HSE06 hybrid DFT predicts that substitutional Si on the Hf site adjacent to interstitial N in monoclinic hafnium oxide (charge 0, spin 1/2, about C1 symmetry, nucleus: O with 1 Si at 1.68 Å and 2 Hf at 2.14 to 2.20 Å, 2.68 Å from the atom with the most spin) (remark: this charge is never the stable one) has a principal component of A(¹⁷O) with the smallest absolute value of -1.89 MHz, an intermediate-magnitude principal value of the ¹⁷O hyperfine tensor of -1.96 MHz, a ¹⁷O A-tensor eigenvalue of largest magnitude of -8.91 MHz and a core-polarisation term of the isotropic ¹⁷O HFCC of 1.59 MHz. rev-vdW-DF2 gives the band of the symmetric Hf-Cl stretch of Cl bonded to Hf (one mode per cell) at the reacting site after the step HfCl4 → HfCl3* + Cl* on bare Al(111) (1.1 nm² cell) (remark: such values missed their lab check in r2SCAN+rVV10; the product may have lower forms) a harm. freq. of 342 1/cm. DD-PBE0 on HSE06 geometries gives interstitial N in alpha-alumina (charge +1, spin 1, about C1 symmetry, nucleus: Al with 5 O at 1.78 to 2.00 Å and 1 N at 1.90 Å, 1.9 Å from the atom with the most spin) (remark: a lower, rearranged state exists; the ground state is unsure; the sign means little, as η is near 1) a quadrupole coupling constant CQ(²⁷Al) of -6.23 MHz. HSE06 hybrid DFT predicts that substitutional Cl at the S site in a freestanding 2H-WS2 monolayer under a compressive biaxial strain of 2% has a most stable charge state for EF at midgap of 1 e, an upper end of the range of stable charges of 1 e and a lowest stable charge state of -1 e. rev-vdW-DF2 predicts that substitutional Ga at a site 3.1 Å below the W(100) surface (remark: this method missed its lab check on pure metals) has a formation energy of substitutional Ga at the W site relative to GaH3(g) − 3/2 H2(g) and W(s) of -0.80 eV and an E_seg (vs. equivalent site 4.6 Å deep, negative when this site is preferred) of -0.41 eV. ωB97X-D3(BJ) gives the product complex of the gas-phase protolysis Ir(MeCp)(chd) + HI → Ir(chd)I + MeCpH (singlet; MeCpH: 1-methylcyclopentadiene, chd: 1,3-cyclohexadiene) a r(H–C) for the bond made in the reaction of 1.10 Å and a Mayer bond order of the new H–C bond made by the reaction of 0.95. ωB97M-V/C-PCM//B3LYP-D4 predicts that the aqueous oxidation of the Si-P bond of SiH2(OH)-PH2 (a cluster model of phosphorus-doped silicon) by HO2⁻ (3 further explicit waters, etchant at 1 mol/L, multistep oxidation) (remark: this method missed its lab check; the change with temperature is unreliable) has a log10 k (Eyring, per bond, k in s⁻¹, 80 °C, 1 M etchant) of 6.0. r2SCAN+rVV10//rev-vdW-DF2 predicts that the splitting of adsorbed CO into adsorbed carbon and oxygen atoms on the (0001) surface of ruthenium already carrying 11.8 oxygen atoms per square nanometer (lateral cell area: 1.02 nm²) (remark: not checked against measurements) has a reaction energy with each species adsorbed separately of 2.29 eV.